Simulation summary

Q: What does vdW-DF2 give for the (110) surface of WTi3Mo2C6 (C2/m) (8.6 Å film) (remark: doubtful: it includes the strain energy of another functional's geometry)?
A: The surface energy per unit area is 1.76 J m-2.

Q: What does PET-OMAD-S (machine-learned potential) give for the (101) surface plane of Ti3Sb (I4/mcm, no. 140) (11.6 Å thick film)?
A: The surface energy per unit area is 1.56 J m-2.

Q: What does r²SCAN give for the (110) surface plane of PdPt3Hf2 (P4mm, no. 99) (7.2 Å thick film)?
A: The surface energy per unit area is 1.55 J m-2.

Task: estimate the r²SCAN result for the (11-20) surface plane of CoFe5 (P-3m1, no. 164) (7.9 Å thick film).
Answer: surface energy per unit area 2.59 J m-2

Q: What does EAM (force field) give for the (110) surface of WFe2Al (P4/mmm) (12.1 Å film)?
A: The surface energy per unit area is 2.02 J m-2.

Task: estimate the PBEsol result for the (10-10) surface plane of Al3CoLa3Si2 (P-62m, no. 189) (18.4 Å thick film).
Answer: surface energy per unit area 1.16 J m-2

Task: estimate the PBEsol result for the (100) surface plane of ordered Ba0.5Ca0.5Te2 (P4/nbm, no. 125) (13.8 Å thick film).
Answer: surface energy per unit area 0.45 J m-2

Q: What does PBEsol give for the (10-10) surface plane of Hf3C2N (P-3m1, no. 164) (11.2 Å thick film)?
A: The surface energy per unit area is 4.20 J m-2.